Computed values

Formula; Space group; Case; Method; Remark; Result
α-quartz GeO2; P3121; vacancy of O next to interstitial H, charge -1, C2 symmetry; HSE06 at r2SCAN's lattice; the structure may be metastable in r2SCAN; "bond length r(H–O) in the defect centre 0.964 Å; H···O distance from the defect H atom to the nearest acceptor it points toward 2.058 Å"
gaseous P(NHMe)3; -; name: tris(methylamino)phosphine; G0W0@ωB97X-D3(BJ)//ωB97X-D3(BJ); not checked against measurements; "vertical ionization energy from occupied level 15 (counted from the HOMO, degenerate levels as one) 21.4 eV; vertical ionization energy from occupied level 16 (counted from the HOMO, degenerate levels as one) 21.9 eV; vertical ionization energy from occupied level 17 (counted from the HOMO, degenerate levels as one) 22.4 eV; vertical ionization energy from occupied level 18 (counted from the HOMO, degenerate levels as one) 27.0 eV; vertical ionization energy from occupied level 19 (counted from the HOMO, degenerate levels as one) 28.3 eV"
amorphous oxide with a metal composition of In:Ga:Zn = 3:2:1; -; O atom (neighbours Ga at 1.85 Å (which has 4 O), Zn at 1.95 Å (4 O), In at 2.16 Å (5 O)), quenched sample no. 1, free of defects, convolved with a 1 eV broadening function, energies calibrated on the observed peak of ZnO; LAK with a full core hole on r2SCAN geometries; "such values missed their lab check; a learned potential made the glass"; oxygen K-edge absorption peak energy (5th of 5 peaks) 545.3 eV
thermal ALD of Co on Co(0001) from Co(acac)2, then AlH3(N(CH3)3); -; doses: 10 Pa for 2 s then 100 Pa for 10 s, with 5 s purges, acac: acetylacetonate; a mean-field microkinetic model on rev-vdW-DF2 (worse than guessing on published processes); "this model missed its lab check; may miss an oxide, with no Hubbard U; the model has no sink for the precursor's carbon, so any that stays limits growth; saturation is unsure, as dense layers rebuild the surface; the cycles deposit an excess of the co-reactant's metal, off the film's composition, with solid CoAl favoured; the co-reactant alone keeps depositing its own metal"; "net Co GPC at 200 °C 0.64 atoms/nm²; net Co GPC at 300 °C 1.2 atoms/nm²; net Co GPC at 400 °C 1.0 atoms/nm²"
hydroxylated α-Al2O3(0001) (15.3 bridging OH/nm²); -; "C atom (in C3H8AlO2; bonded to H, O and 2 C) of the adsorbed product of the step O-AlMe(OiPr)* + H2O → O-Al(OH)(OiPr)* + CH4 (earlier: AlMe2(OiPr) monomer binds at O-H and loses Me as CH4), adsorbed at an areal density of 0.73/nm²"; PBEsol ΔSCF on r2SCAN+rVV10 geometries; "not checked against measurements; the product may have lower forms"; C 1s BE shift from gas-phase DMAI (reference atom: C bonded to H, O and 2 C) -1.59 eV
bare GaAs(110); -; "N atom (bonded to 2 C and Hf; one of 2 alike) of intact adsorbed Hf(NMe2)4, coverage 0.74 per nm²"; r2SCAN+rVV10; -; "shortest N–C bond length 1.45 Å; maximum N–C bond length 1.46 Å; N–Hf bond length 2.05 Å; z coordinate relative to the highest non-hydrogen atom of the slab without adsorbate 4.1 Å"
polar orthorhombic (Pca21) Hf0.5Zr0.5O2 with Sc on 3.12% of the cation sites and F on 1.56% of the anion sites; -; zero pressure, single Zr16Hf15ScO63F SQS realization, lowest switching path found with all atoms free to move independently, 32 f.u.; PBEsol; not checked against measurements; ΔE_sw (switching barrier) 54.6 meV per formula unit
NiAl; Pm-3m; Y migration by the vacancy mechanism, starting from Y on Ni's site and a vacancy of Ni, whose lowest pair has Y moved to Al's site; PBEsol on r2SCAN geometries; "not checked against measurements; may not be converged with the cell's size; the host rearranges differently round the pair and the lone vacancy"; binding energy of the solute–vacancy pair (positive values mean binding) 0.49 eV
CH2CCHCCH on (010)-oriented ScSi with a mixed Sc/Si terminating layer (crystal axes chosen so that c < a < b); -; -; detailed balance with unit sticking on rev-vdW-DF2; this method missed its lab check on binding energies; "log10 of the desorption rate constant in s⁻¹ at 200 °C -18.9; log10 of the desorption rate constant in s⁻¹ at 300 °C -12.2; log10 of the desorption rate constant in s⁻¹ at 400 °C -7.6"
P_Ru in a-Ru50Ta50; -; mean across local environments, one per site; r2SCAN; a learned potential made the glass; "P Bader charge -0.92 e; V_B(P) 15.1 Å³; atomic magnetic moment of P 0 μB; d_NN of P 2.35 Å"
aluminium nitride; -; N-N pair (N_{i}–N_{i}), charge -1, C1 symmetry, local vibrational mode: the 2nd highest of 3 found about its light atoms, mainly a stretch of N-N; r2SCAN; the defect has a further local mode, which wasn't calculated; "change in harmonic vibrational wavenumber upon ¹⁵N labeling of both ¹⁴N atoms in the defect -19.1 cm-1; harmonic isotopic shift on substituting ¹⁵N for ¹⁴N at a site 1.44 Å from the defect's N -14.2 cm-1"
atomic H on the Si-terminated C49-TiSi2(021) surface; -; axes a < c < b, 1.2 H atoms/nm², most stable site; r2SCAN+rVV10 on rescaled rev-vdW-DF2 geometries; "the same calculation in rev-vdW-DF2 missed its lab check on pure metals; the real surface would probably be partly covered by its own adatoms"; adsorption energy of H relative to ½ H2(g) (negative = exothermic) -0.44 eV
hafnium zirconate; Pc; O-Ta pair (O_{i}–Ta_{Hf}), polar orthorhombic phase, Hf and Zr in alternate (001) planes, charge -2, spin 1/2, about C1 symmetry, nucleus: O with 1 Ta at 2.00 Å, 1 Zr at 2.10 Å, 2 Hf at 2.13 to 2.76 Å and 1 O at 2.27 Å, part of the defect, 2.0 Å from the atom with the most spin; r2SCAN on HSE06 geometries; in a test radical the isotropic part was over 25% off the all-electron value; "¹⁷O hyperfine coupling (A_xx + A_yy + A_zz)/3 -0.88 MHz; uniaxial hyperfine constant b of the oxygen-17 nucleus (A∥ = a + 2b) -3.81 MHz"
C11b MoSi2 (112)[1-10] symmetric tilt GB with Ru on Mo sites; -; 1.22 at/nm² of solute; RPBE; not checked against measurements; segregation energy from the same sort of site in bulk MoSi2 (negative if bound) at the most stable site -0.31 eV
gas-phase EI fragmentation pathway SbCl2(NiPr2) + e⁻ → [SbCl2]⁺ + NiPr2 + 2e⁻; -; -; PBE0-D3(BJ)//ωB97X-D3(BJ); not checked against measurements; thermodynamic threshold energy at 0 K 10.64 eV
amorphous ternary oxide containing gallium and zinc in a mole ratio of 1 to 1; -; "Ga atom (neighbours O at 1.83, 1.88 and 1.90 Å; H at 1.56 Å; nearest metal Zn at 3.03 Å; 1.56 Å from the defect) at interstitial H (charge -1; as H on metal; nearest metals Ga at 1.6 Å, Zn at 2.1 Å, Ga at 2.9 Å, Zn at 3.0 Å and Zn at 3.3 Å)"; LAK ΔSCF on r2SCAN geometries; "not checked against measurements; a learned potential made the glass; usually not the lowest form at this charge; without the cell's charged background, about 0.2 eV higher per unit of positive charge"; gallium 2p core-level binding energy minus its mean value in the film without defects -0.30 eV
wurtzite AlN with Mg on 16.7% of the cation sites and Hf on 16.7% of the cation sites; -; (0001) film at -3% biaxial strain, one quasi-random Al32Mg8Hf8N48 cell, lowest unconstrained path found for polarization reversal in 48 formula units; r2SCAN; not checked against measurements; ΔE_sw (switching barrier) 66.3 meV per formula unit
hexagonal lanthanum sesquioxide; P-3m1; O-Hf pair (O_{i}–Hf_{La}), charge +2, spin 1/2, about C1 symmetry, nucleus: La with 8 O at 2.34 to 3.14 Å, 4.88 Å from the atom with the most spin; HSE06; -; "Voronoi atomic spin population ρ 0.002 electrons; p-projected spin magnetization within the atom's PAW sphere 0.002 electrons"
aqueous Si-N scission with H2F3⁻ as the etching species (Si(CH3)2(NH2)-NHSiH3 cluster for SiCN); -; extra explicit waters: 3, etchant: 1 M, mechanism: associative, path: alternative to the lowest found; PBE0-D3(BJ)/SMD//B3LYP-D4; "this method missed its lab check; ωB97M-V's Si-N barriers are far below those from measured etch rates"; Gibbs energy of activation at 25 °C taken as the largest increase from the reactants or any preceding minimum 53.3 kJ/mol
cubic diamond (carbon); -; O-Mg pair (O_{C}–Mg_{C}), charge-state-specific ground-state geometry; HSE06; -; "formation energy relative to the unstrained crystal at -1.5% hydrostatic volume strain, charge -1, Fermi energy at the valence band edge 541 meV; formation energy relative to the unstrained crystal at +1.5% hydrostatic volume strain, charge -1, Fermi energy at the valence band edge -534 meV; E_f(ε) − E_f(0) for charge state q = -1 with E_F at the VBM, biaxial strain ε = -2% in the (001) plane, most favorable orientation 746 meV; E_f(ε) − E_f(0) for charge state q = -1 with E_F at the VBM, biaxial strain ε = +2% in the (001) plane, most favorable orientation -1699 meV; ΔE_form (-1% strain, uniaxial stress ∥ [110], q = -1, E_F at VBM, most stable orientation) 158 meV; ΔE_form (+1% strain, uniaxial stress ∥ [110], q = -1, E_F at VBM, most stable orientation) -498 meV"
F–Si(100)(2×1) with one Si–F bond per dimer atom; -; "C atom (bonded to 3 H and C; one of 2 alike) of intact adsorbed AlMe2(OiPr), adsorbed at an areal density of 0.85/nm²"; HSE06 ΔSCF on r2SCAN+rVV10 geometries; "not checked against measurements; at best metastable, as a reacted form is lower"; C 1s binding energy shift relative to C bonded to 3 H and C in gas-phase AlMe2(OiPr) 0.58 eV
gallium mononitride; -; N-Fe pair (N_{i}–Fe_{Ga}), charge 0, spin 2, about Cs symmetry, nucleus: N with 3 Ga at 1.92 to 1.95 Å and 1 Fe at 1.99 Å, 1.99 Å from the atom with the most spin, mean of 2 alike; r2SCAN on HSE06 geometries; -; "¹⁴N nuclear quadrupole coupling constant -0.60 MHz; Voronoi atomic spin population ρ 0.131 electrons"
iridium monosilicide; Pnma; Ar trapped at a vacancy of Ir, Ar in V_Ir (1 Ir, 5 Si nearby), displaced host Si, solution energy with vacancy formation, μ_Ar = Ar gas, μ_Ir = elemental Ir; r2SCAN; not checked against measurements; "solution energy E_sol excluding zero-point energy 7.74 eV; heat of solution with zero-point correction 7.79 eV"
Mn-doped ZnO (P63mc, 2.78% of Zn sites substituted, 1.2×10²¹ cm⁻³); -; periodic dopants in charge state q = 0, undoped lattice parameters from r2SCAN, w/o SOC; r2SCAN; not checked against measurements; "theoretical mean E − E_VBM of the second-lowest majority-spin Mn d level in the gap 0.87 eV; theoretical bottom of the second-lowest majority-spin Mn d level in the gap (above the valence band edge) 0.78 eV; theoretical top of the second-lowest majority-spin Mn d level in the gap (above the valence band edge) 0.96 eV; percentage occupation of the second-lowest majority-spin Mn d-derived level in the band gap 100 %; share on Mn of the second-lowest majority-spin Mn d level in the gap 67 %"